First-principles data

[HSE06+BSE] quartz-type aluminum arsenate, -0.75% biaxial strain in the (0001) plane: binding energy of the first direct exciton = 1.490 eV, E_opt (first bright exciton) = 5.358 eV, refractive index n at 589 nm with electron-hole interaction = 1.665 [experiment: unstrained AlAsO4 (trigonal, P3121): refractive index 1.596 (at 589.6 nm)]
[G0W0+BSE] h-boron nitride in P6₃/mmc, no. 194, +3% shear strain between [0001] and [1-100]: binding energy of the first direct exciton = 0.754 eV, E_opt (first bright exciton) = 6.117 eV, refractive index n at 589 nm with electron-hole interaction = 2.059 [experiment: unstrained BN (hexagonal, P63/mmc): exciton binding energy 130 meV, refractive index 1.8]
[HSE06+BSE] magnesium orthotitanate in C2/m, no. 12, on the lattice of Mg2HfO4: binding energy of the first direct exciton = 1.263 eV, E_opt (first bright exciton) = 3.236 eV, refractive index n at 589 nm with electron-hole interaction = 2.179 [experiment: unstrained Mg2TiO4 (cubic, Fd-3m): refractive index 1.959 (at 589 nm)]
[HSE06+BSE] ScNaS₂ in R3m, no. 160, on the lattice of NaAlS2: binding energy of the first direct exciton = 0.299 eV, E_opt (first bright exciton) = 2.921 eV, refractive index n at 589 nm with electron-hole interaction = 2.924